{"formula": "amorphous Si3N4 with 4.3 NH2 and 4.3 NH per nm²", "case": "reaction [C11H19O2]* + HfCl4 → Cl* + [C11H19O2]HfCl3 at a full inhibitor layer of 2,2,6,6-tetramethyl-3,5-heptanedione (enol) (bound by Hthd + NH2* → C11H19O2* + NH3; 1.7 per nm²), less one molecule per cell,, 1.16 nm² cell", "xc": "r2SCAN+rVV10", "remark": "not checked against measurements; its edge-sharing tetrahedra may be unusually reactive; one patch of a glass that a learned potential made; the reference layer relaxed to a lower form; the slab has a lower form", "transition-state energy relative to the separated reactants [eV]": 0.56, "activation barrier relative to the adsorbed state [eV]": 2.51, "reaction energy from the separated reactants to the adsorbed products [eV]": -1.52, "energy of the separated products relative to the separated reactants [eV]": -0.54}
{"formula": "amorphous SiO2 of ordinary density, built by bond switching", "case": "one CO2 molecule, at one cell's lowest site, centred 2.98 Å from the nearest atom of the undisturbed glass, closest contact O to O 2.85 Å", "xc": "PBE0-D3(BJ) on r2SCAN+rVV10 geometries", "remark": "not checked against measurements; the glass is a bond-switching model", "binding energy of the dissolved species in the host (free gas as zero, negative if bound) [eV]": -0.39}
{"formula": "gaseous TiHF2⁻", "case": "triplet, anion of: difluorohydridotitanium", "xc": "r2SCAN-D4//ωB97X-D3(BJ)", "remark": "the singlet is spin-contaminated, so the true gap may differ much", "singlet–triplet splitting ΔEST (singlet minus triplet, no ZPE) [eV]": 0.08}
{"formula": "Ca–Ge pair (neutral atoms, isolated)", "case": "lowest electronic state identified", "xc": "scalar-relativistic r2SCAN", "HOMO level at 1.1 Å separation [eV]": -3.73, "HOMO level at 1.2 Å separation [eV]": -3.69, "HOMO level at 1.3 Å separation [eV]": -3.64, "HOMO level at 1.4 Å separation [eV]": -3.56, "HOMO level at 1.5 Å separation [eV]": -3.47, "HOMO level at 1.6 Å separation [eV]": -3.37}